Calculated properties

the HCl + Cd(OH)(TeH)(H₂O)₂ reaction yielding CdCl(OH)(H₂O)₂ + TeH₂ in water (undissociated molecules at 1 mol/L in pure water, no explicit solvent) was studied in PBE0-D3(BJ)/SMD//B3LYP-D4 (remark: checked against only a few measurements), where its free-energy change ΔG from reactants to products at 25 °C equals -7.9 kJ mol⁻¹.